When B0.38Si0.32Al0.3O1.11N0.37 glass is calculated with r2SCAN (remark: a learned potential made the glass), the static relative permittivity is 5.82. We ran r2SCAN with HSE06's shift on Ge20Te25Se55 glass (at.%) (remark: a learned potential made the glass) and found that its n (λ = 1550 nm) is 2.937. We ran r2SCAN on Si0.62Al0.3Y0.08O0.81N0.66 glass (remark: a learned potential made the glass) and found that its static relative permittivity is 8.38. We ran r2SCAN on (CaO)0.42(SiO2)0.346(B2O3)0.136(Al2O3)0.099 glass (remark: a learned potential made the glass) and found that its static relative permittivity is 8.21. We ran r2SCAN with HSE06's shift on (SiO2)0.671(Al2O3)0.22(ZrO2)0.11 glass (remark: a learned potential made the glass) and found that its calculated E_Tauc is 5.80 eV and its n (λ = 633 nm) is 1.583. When glassy Ni71B29 (at.%) is calculated with r2SCAN (remark: a learned potential made the glass), the mass density ρ_m is 8.122 g/cc, the mean number of nearest neighbours is 11.7, the average bond length d_avg is 2.332 Å and the formation energy per atom (E_form) is -0.145 eV/atom. When B0.43Al0.29Si0.28O0.82N0.55 glass is calculated with r2SCAN (remark: a learned potential made the glass), the static relative permittivity is 5.82. When Y0.36Si0.35Al0.29O1.22N0.3 glass is calculated with HSE06 (remark: a learned potential made the glass), the calculated bandgap with tail states is 4.23 eV. When B0.59Al0.35Y0.06O0.91N0.39 glass is calculated with r2SCAN with HSE06's shift (remark: a learned potential made the glass), the calculated E_Tauc is 4.99 eV and the n (λ = 633 nm) is 1.733. We ran r2SCAN on Zr50Ta10B5N35 glass (at.%) (remark: a learned potential made the glass) and found that its mass density ρ_m is 7.504 g/cc and its formation energy per atom (E_form) is -1.10 eV/atom. When (SiO2)0.78(Al2O3)0.189(Na2O)0.03 glass is calculated with r2SCAN (remark: a learned potential made the glass), the static relative permittivity is 5.10. When Si0.72Al0.22Zr0.06O0.44N0.97 glass is calculated with r2SCAN (remark: a learned potential made the glass), the static relative permittivity is 9.16. When amorphous C89Si11 at 3.115 g/cm³ is calculated with r2SCAN+rVV10 (remark: a learned potential made the glass), the elastic modulus is 544 GPa, the mean number of nearest neighbours is 3.80, the average bond length d_avg is 1.627 Å, the formation energy per atom (E_form) is 0.592 eV/atom and the pressure is 6.1 GPa. When Ge35Se65 glass (at.%) is calculated with r2SCAN with HSE06's shift (remark: a learned potential made the glass; this method failed a lab check: Tauc gap, between like materials), the calculated E_Tauc is 1.35 eV. When amorphous Ti67W24Si9 oxide is calculated with r2SCAN with HSE06's shift (remark: a learned potential made the glass), the calculated E_Tauc is 4.01 eV and the n (λ = 633 nm) is 2.178. We ran a learned potential on Ga15S85 glass (at.%) and found that its ρ_mass is 2.359 g/cc, its number density n is 37.68 atoms/nm³ and its mean number of nearest neighbours per atom is 2.367.